Si (001) (2×1 phase, H-capped elsewhere), band of the twist of SiH2 bonded to C and Ge (mixed with the rock of CH3 bonded to Si; one mode per cell) at the reacting site after the step SiH3CH3(g) → SiH2CH3* + H* (at the two atoms of one dimer (bare Ge and bare Ge)), cell area 2.4 nm² by GGA-PBEsol (remark: the product may have lower forms) → harmonic wavenumber 576 cm^-1
amorphous SiO2 with 4.1 OH per nm², band of the Si-O stretch of OH bonded to Si (mixed with the motion of the slab's own bonds; one mode per cell) at the reacting site before the step O-H* + SiMe3(OEt) → O-SiMe3* + EtOH, 1.5 nm² cell by GGA-PBEsol (remark: such values missed their lab check in r2SCAN+rVV10; one small patch, and a learned potential made the glass; less sure, as it couples to atoms that were held) → harmonic wavenumber 899 cm^-1